According to TASK, H interstitial near the a-Al₂O₃/β-Ga₂O₃(-201) interface (4.7 Å from interface 1 in a-Al₂O₃, bonded to 1 O for q = +1 and to 2 Al for q = -1) (remark: one site in one model; its depth differs with its charge; the same calculation in HSE06 missed its lab check) has an effective correlation energy U (charge 0) of -3.47 eV.

According to r²SCAN ΔSCF on r²SCAN+rVV10 geometries, a Si atom (bonded to N and 3 C; one of 2 alike) of intact adsorbed SiMe3(NHSiMe3) on clean (0001) surface of hexagonal La₂O₃ (surface coverage 0.83 nm⁻²) (remark: not checked against measurements; a little less sure, as it converged slowly) has a core-level Si 2p3/2 binding-energy shift (relative to Si bonded to N and 3 C in gaseous SiMe3(NHSiMe3)) of -0.43 eV and a final-state (screening) part of the Si 2p3/2 shift (relative to Si bonded to N and 3 C in gaseous SiMe3(NHSiMe3)) of -0.91 eV.

At the GGA-PBEsol level, diffusion of the pair of substitutional Sn and a vacancy on Si sites in bulk C11b MoSi2 (remark: not checked against measurements) shows a migration barrier of 0.86 eV.

At the r²SCAN level, migration of the Cl interstitial in TaSi₂ (P6₂22, #180) (Cl adjacent to 5 Ta and 6 Si at the highest saddle of the three-dimensional diffusion path, with host Si shifted out of lattice positions) shows a shortest Cl-Ta distance of 2.39 Å, a shortest Cl-Si distance of 2.69 Å and a distance of Cl from the nearest ideal Si site (a vacated one) of 0.35 Å.

According to HSE06-D3(BJ)//r²SCAN+rVV10 with a ωB97M-V cluster correction, the etch step H(g) → H (on the site's neighbour N), with none of the surface's bonds parted (the first reaction of H• near the Si-N back bond (to *NH) of (*N)2(*NH)SiF) on F/NH-terminated a-Si₃N₄ (4.3 F/nm², 4.3 NH/nm²) (near the site: one N that starts bonded to H at 1.01, Si at 1.69 and Si at 1.71 Å, 1.16 nm² cell) (remark: r2SCAN+rVV10 missed its lab check on barriers; another bond may react more easily; its edge-sharing tetrahedra may be unusually reactive; one patch of a glass that a learned potential made; one site of one small amorphous model; semilocal DFT tends to lower or remove radicals' barriers; the surface is metastable, as it has a lower form) has an activation barrier (from the adsorbed state) of 0.96 eV, a transition-state energy (relative to the separated reactants) of 0.98 eV and an overall barrier (largest rise from any state to a later one) of 0.98 eV.

According to r²SCAN, a Mo-on-Zr substitution in orthorhombic PbZrO₃ has a Bader charge of the Mo atom (defect charge +2) of 2.86 e, a Bader charge of the Mo atom (defect charge +1) of 2.61 e, a Bader charge of the Mo atom (defect charge 0) of 2.31 e and a Bader charge of the Mo atom (defect charge -1) of 1.95 e.

At the RPBE on rescaled r²SCAN geometries level, migration of the S interstitial in Ru (P6₃/mmc, #194) (remark: not checked against measurements; the small cell strains the interstitial, raising its energy; the small cell strains the saddle, raising its energy) shows a migration barrier for diffusion in three dimensions (without zero-point energy) of 1.02 eV and a migration barrier for diffusion in three dimensions (with zero-point energy from r2SCAN) of 1.01 eV.

At the transition-state theory on HSE06-D3(BJ)//r²SCAN+rVV10 level, the reaction Si-H* + Cu(hfac)2 → Si-Cu(hfac)* + Hhfac (ligand exchange on a hydrogen-ended surface) on Si(100)-2×1 with both atoms of every dimer capped by a single H (periodic surface cell, 1.18 nm²) (remark: not checked against measurements; crowded by its periodic images) shows a log10 of the rate constant of crossing the barrier in s⁻¹ (from the adsorbed state, 100 °C) of -4.2, a log10 of the rate constant of crossing the barrier in s⁻¹ (from the adsorbed state, 200 °C) of -0.5, a log10 of the rate constant of crossing the barrier in s⁻¹ (from the adsorbed state, 300 °C) of 1.9 and a log10 of the rate constant of crossing the barrier in s⁻¹ (from the adsorbed state, 400 °C) of 3.6.

According to r²SCAN+rVV10, the band of the bend of OH bonded to Ga (the higher in wavenumber of 2 such; one mode per cell) at the reacting site before the step O-H* + HfCl4 → O-HfCl3* + HCl on amorphous InGaZnO4 with 6.9 OH per nm² (1.2 nm² cell) (remark: not checked against measurements; one small patch, and a learned potential made the glass) has an infrared intensity (per cell, field normal to the surface) of 19 km/mol.

At the HISS level, an Al vacancy near the interface of SiO₂ on the polar faces of Al₀.₂₅Ga₀.₇₅N (d = 3.9 Å from interface 2 into Al₀.₂₅Ga₀.₇₅N, (000-1) N-face of Al₀.₂₅Ga₀.₇₅N abutting SiO₂, NN: 4 N) (remark: one site in one model; the defect moves or rebonds away from this site; not converged with the cell's size; the same calculation in HSE06 missed its lab check) shows a transition level above valence band of Al0.25Ga0.75N (+4/+3) of 0.42 eV and a transition level above valence band of Al0.25Ga0.75N (+3/0) of 1.24 eV.

At the DD-r²SCAN level, the complex formed by a Zr-on-Al substitution and a Zn-on-Al substitution in AlN (ground-state structure at each charge state q) (remark: not checked against measurements) shows a lowest principal value of the elastic dipole (positive if it expands the crystal) (charge 0) of 12.2 eV, a middle principal value of the elastic dipole (positive if it expands the crystal) (charge 0) of 18.6 eV and a highest principal value of the elastic dipole (positive if it expands the crystal) (charge 0) of 19.3 eV.

According to r²SCAN ΔSCF, the complex formed by an In-on-Hf substitution and a F-on-O substitution in monoclinic HfO₂ (P2₁/c, #14) (charge -2, on the O site with 3 Hf at 2.04 to 2.14 Å, atom: In with 4 O at 2.13 to 2.70 Å, part of the defect) (remark: such values missed their lab check, which had only other elements) has a core-level In 3d binding-energy shift (relative to In on Hf's site at charge -1) of -0.55 eV, an initial-state part of the In 3d shift (relative to In on Hf's site at charge -1) of -0.08 eV and a final-state (screening) part of the In 3d shift (relative to In on Hf's site at charge -1) of -0.47 eV.

According to HISS, near-interface O vacancy in GeO₂/Ge(110) (z = 5.2 Å into a-GeO₂ (z = 0 at interface 1), bonding neighbors: 2 Ge) (remark: one site in one model; one charge is only metastable; a charge may be bound only by the small cell; the same calculation in HSE06 missed its lab check) has a transition level above valence band of Ge (0/-2) of 1.10 eV.

According to r²SCAN, vacancy-mediated migration of Ir in Ta₂AlC (P6₃/mmc, #194) (occupying the Al lattice site, associated with a missing Al atom) has a magnetic moment of Ir (in the lowest state) of 0 μB, a relaxation volume (in the lowest state) of 0.2 Å³, a shortest Ir-Al distance (in the lowest state) of 2.54 Å and a shortest Ir-Ta distance (in the lowest state) of 2.72 Å.

At the harmonic transition-state theory on RPBE//rev-vdW-DF2 level, the reaction Co(acac)3* → Co(CH3C(O)CHC(CH2)O)(acac)2* + H* on Co/Si-terminated CoSi(100) precovered with 1.9 N(CH3)2 per nm² (1.56 nm² cell, acac: acetylacetonate) (remark: may be too fast, as any rise to the separated fragments isn't counted; the reactant is unbound in this method, so this means little) shows a log10 of the forward rate constant in s⁻¹ (200 °C) of 10.7, a log10 of the forward rate constant in s⁻¹ (300 °C) of 11.1 and a log10 of the forward rate constant in s⁻¹ (400 °C) of 11.5.

At the r²SCAN on r²SCAN+rVV10 geometries level, a surface O atom (bonded to H and 2 Al, and to Ir of the adsorbate; donating an H bond to O; 0.1 Å above the adsorbate-free surface's top heavy atom; one of 2 alike) beside the adsorbed product of the step O-H* + Ir(acac)3 → O-Ir(acac)2* + Hacac on hydroxylated α-Al₂O₃(0001) surface with 15.3 bridging OH groups per nm² (surface coverage 0.73 nm⁻²) (remark: the product may have lower forms) shows a Bader charge of O (ground state) of -1.36 e, a Bader charge of O (with the core hole, counting its charge) of -0.90 e and a range of the initial-state O 1s shifts over the like atoms (highest less lowest) of 0.09 eV.

At the LC-ωPBE-D3(BJ)/SMD//B3LYP-D4 with no outer waters level, the aqueous half-reaction [WOF4(H2O)] + H⁺ + e⁻ ⇌ [WF4(OH)(H2O)] (remark: the same calculation in ωB97M-V/SMD missed its lab check; the method's mean absolute error on like measurements is 0.44 V) shows a standard reduction potential vs SHE of -0.40 V.

At the HSE level, the complex formed by a C-on-O substitution and a C-on-O substitution in quartz (SiO₂) (P3₂21, #154) (ground-state structure at each charge state q) (remark: depends on the cell's size; not checked against measurements) shows a relaxation volume (charge 0) of -22.2 Å³, a slope of the formation energy with tensile biaxial strain in the (001) plane (charge 0) of 104 meV/%, a slope of the formation energy with tensile strain under uniaxial stress along [100] (charge 0, minimum over orientations) of -19 meV/% and a slope of the formation energy with tensile strain under uniaxial stress along [100] (charge 0, maximum over orientations) of 106 meV/%.

According to PBEsol ΔSCF on r²SCAN+rVV10 geometries, an O atom (bonded to C and Si, and to Mo of the surface; one of 2 alike) of intact adsorbed SiPh(OMe)3 on adsorbate-free Mo (110) facet (surface coverage 0.65 nm⁻²) (remark: not checked against measurements) has a core-level O 1s binding-energy shift (relative to O bonded to C and Si in gaseous SiPh(OMe)3, after adding the adsorbate-free surface's work function) of 0.19 eV.

According to PBEsol on rescaled r²SCAN geometries, the B interstitial in Ti₂N (P4₂/mnm, #136) (a further low-energy position, kick-out configuration with B in place of N and host N off its regular sites, B neighboring 6 Ti and lying 0.04 Å off the closest ideal N site) (remark: not checked against measurements) has a relative energy (above r2SCAN's most stable site, which has B next to 6 Ti and 2 N; without zero-point energy) of 0.22 eV.

At the ωB97M-V//r²SCAN+rVV10 level, the reaction Mg* + 2 F* + SiCl4(g) → Mg vacancy + MgFCl(g) + SiFCl3(g) at a top Mg atom (originally bonded to 3 O and 3 F) on fluorinated MgO(111), with 13.1 F per nm² (1.22 nm^2 surface supercell) (remark: r2SCAN+rVV10 missed its lab check on which materials etch) shows an overall reaction energy per atom removed of 6.23 eV.

According to HSE06-D3(BJ)//r²SCAN+rVV10, the etch step (*Ge)2GeBr2 → the surface without it + GeBr2(g) (GeBr2 leaving; once the site has reacted with 1 HBr) on Br-covered Ge(111) with one adatom bound to each topmost Ge (supercell cross-section 1.25 nm²) (remark: r2SCAN+rVV10 missed its lab check on desorption; includes the relief of any strain from the step before; includes the strain of a crowded layer) has a reaction energy (to the separated products) of 0.93 eV and a desorption energy of the gaseous product of 0.70 eV.

At the r²SCAN level, an In atom (bonded to 5 O; 3.99 Å from the defect) (the lower in coupling of 2 such) at an O vacancy with one H 2.2 Å away (charge -1; as H on metal; the missing O was bonded to 1 In, 1 Ga and 2 Zn; the metals nearest to the vacant site are Zn at 1.4 Å, Ga at 1.5 Å, Zn at 2.0 Å, In at 2.4 Å and Zn at 3.4 Å) in amorphous In-Ga-Zn oxide (In:Ga:Zn = 4:2:3) (remark: such values missed their lab check, which had only other elements; a learned potential made the glass; it may ionize in a larger cell; metals trap two of the electrons, and in HSE06 such forms are almost never as stable as charge +1) shows a quadrupole coupling C_Q of ¹¹⁵In of -167 MHz and a field-gradient asymmetry η of 0.61.

According to HSE06 ΔSCF on r²SCAN+rVV10 geometries, an N atom (bonded to 2 C and Ti; one of 2 alike) of intact adsorbed Ti(NMe2)4 on clean GaN(10-10) (surface coverage 1.01 nm⁻²) (remark: not checked against measurements; partly dissociated, with a bond stretched by over 18%) has a core-level N 1s binding-energy shift (relative to N bonded to 2 C and Ti in gaseous Ti(NMe2)4) of 0.31 eV.